With ωB97M-V/SMD//B3LYP-D4, we obtain for the aqueous cleavage of the Si-N bond of SiF3-NHSi(OH)3 (a cluster model of silicon nitride) by F⁻ (3 further explicit waters, etchant at 1 mol/L, associative path) (remark: this method missed its lab check) an electronic energy of the third intermediate relative to the separated reactants (adduct) of -155.9 kJ/mol, an electronic energy of the fourth transition state relative to the separated reactants (Si-N breaks) of -128.3 kJ/mol and an electronic energy of the product complex relative to the separated reactants of -143.9 kJ/mol.
Calculations on substitutional Zr on the Ta site at the 1/2⟨111⟩ edge dislocation in Ta (Im-3m) (b = 1/2⟨111⟩, line direction ⟨112⟩, slip plane (110), defect spacing of 8.0 Å along the line) with GGA-PBEsol (remark: the same calculation in r2SCAN missed its lab check) yield a binding energy to the dislocation (positive if they attract) of 0.62 eV.
With HSE, we obtain for an O vacancy with one H 3.7 Å away (charge 0; as H on metal; the missing O was bonded to 3 Ga; the metals nearest to the vacant site are Ga at 1.7 Å, In at 2.2 Å, In at 2.3 Å, In at 3.0 Å and Ga at 3.4 Å) in amorphous In-Ga oxide (In:Ga = 1:2) (remark: not checked against measurements; a learned potential made the glass) an energy relative to the mean of the two neighbouring charge states (positive if this form is never stable) of 1.80 eV.
Calculations on the RuO2(110)-supported Zn_3 cluster (bare support) (most stable structure located, not reacted with the substrate) with r2SCAN+rVV10 (remark: this method missed its lab check; a much lower form may have been missed; the slab's magnetism may be an artefact; a cluster changed between flat and heaped in this method; the heaped form may be barely stable, or a saddle) yield a binding energy per atom against isolated adatoms (positive if bound) of 0.52 eV, an energy to detach one atom as an isolated adatom of 0.32 eV, an energy per atom relative to the bulk metal of -0.11 eV and a binding energy per atom against free atoms (positive if bound) of 1.79 eV.
With GGA-PBEsol, we obtain for RuAl(110)/SiO2(0001) coincidence interface (α-quartz, O-terminated), Mo on Ru site (one impurity atom per 1.26 nm², near-coincidence match of 10:6 surface cells, in-plane rotation 0°, misfit accommodated by straining SiO2 1.1% and -1%) (remark: the same calculation in r2SCAN missed its lab check; an idealized interface, with no sites tried inside the SiO2; the partner has distorted; the interface was relaxed in a higher electronic state; the conductor would break within itself first; the fracture surfaces are metastable; the bare oxygen-rich face may have a lower form) a Rice-Wang change in the work of separation per solute atom (negative if embrittling) (solute on the RuAl fracture surface) of 0.24 eV.
Calculations on an AB thermal ALD cycle for Ni on Ni(111) with A = Ni(Me-amd)2 and B = H2O2 (doses: 10 Pa for 2 s then 100 Pa for 10 s, with 5 s purges, Me-amd: N,N'-dimethylacetamidinate) with a mean-field microkinetic model on optB88-vdW//rev-vdW-DF2 (worse than guessing on published processes) (remark: this model missed its lab check; the model has no sink for the precursor's carbon, so any that stays limits growth; no growth of Ni, with solid C favoured; that may be false, as this functional puts deposition too far uphill; not yet steady) yield a net Ni growth per cycle (100 °C) of 0.0058 atoms/nm².
Calculations on the reactant complex of the gas-phase oxidative addition Rh(EtCp)(CO) + HI → RhH(EtCp)I(CO) (singlet) with ωB97M-V//ωB97X-D3(BJ) (remark: not checked against measurements) yield an enthalpy at 298 K relative to the separated reactants of -92.9 kJ/mol.
With rev-vdW-DF2, we obtain for the band of the antisymmetric Si-N stretch of NH2 bonded to two Si (one mode per cell) at the reacting site after the step N-H* + MoF6 → N-MoF5* + HF on β-Si3N4(0001) functionalized with NH2 at 6.0/nm² and NH at 6.0/nm² (1.5 nm² supercell) (remark: other bonds also changed, which the equation doesn't show; the product may have lower forms) a mean length of the stretching bonds of 1.832 Å.